We ran r²SCAN on an O atom (bonded to 1 In and 3 Zn at 1.97 to 2.15 Å) (the higher in coupling of 2 such) in melt-quenched amorphous InGaZnO4 (quench rate 270 K/ps) (defect-free, melt-quenched sample 1) (remark: such values missed their lab check; a learned potential made the glass; the sign means little, as η is near 1) and found that its ¹⁷O quadrupolar coupling constant C_Q is 1.87 MHz and its EFG tensor asymmetry is 1.